DFT results

1. TiCuPt3Al in #38: SOGGA formation energy from the elements -0.7 eV atom⁻¹
2. SnPt2O6 in C2/m, +3% shear strain between [001] and [010]: r2SCAN+D3(BJ) directionally averaged hole effective mass (harmonic mean) 2.243 m₀, E_strain 2.210 meV/atom, shear stress component 1.934 GPa
3. CuZnInSe3 in #8: r2SCAN (remark: without LO-TO splitting) ω_max(Γ) 228 cm⁻¹
4. Ni2Cu2Al3 in #107, +1.2% (001) biaxial strain: PBEsol near-Fermi-level density of states (DOS, window half-width ≈ 0.2 eV) 0.339 states/eV per atom, E_strain 1.172 meV/atom, average of the two in-plane principal stresses (tension taken as positive) 1.640 GPa
5. Gd2S3-type yttrium oxide, +0.8% (001) biaxial strain: r2SCAN longest O bond length in the first coordination shell 2.624 Å, strain component in the direction normal to (001) -0.804 %
6. PdNi in #63, treated as non-magnetic: r2SCAN near-Fermi-level density of states (DOS, window half-width ≈ 0.4 eV) 2.203 states/eV per atom, total energy minus that of the run with ferromagnetic starting moments 176.0 meV per Ni atom
7. Pd5NiGe4 in #6, uniaxially strained by +1.5% along [100]: r2SCAN longest Pd bond length in the first coordination shell 3.189 Å, mean strain normal to the load axis -0.724 %
8. ordered Mg0.4Hg0.2Zn0.4Te in #119: r2SCAN effective mass of electrons 0.13 m₀
9. RaPtCl6 in #166, +1.5% (0001) biaxial strain: r2SCAN volume per atom 27 Å³/atom
10. ordered Hf3Al0.5Ga0.5N in #38, uniaxially strained by +1.6% along [001]: PBEsol near-Fermi-level density of states (DOS, window half-width ≈ 0.2 eV) 0.473 states/eV per atom, E_strain 2.159 meV/atom, axial stress under uniaxial loading (tensile positive) 2.679 GPa
11. La2FeAlO6 in #123: r2SCAN volumetric mass density 6.614 g cm⁻³, average distance from each atom to its closest neighbor 2.058 Å, cell length a 5.446 Å, unit-cell parameter c 3.865 Å, average nearest-neighbor distance at the 6-coordinate Fe site 1.966 Å
12. VSnO4 in #26: r2SCAN-L effective mass of electrons 2.00 m₀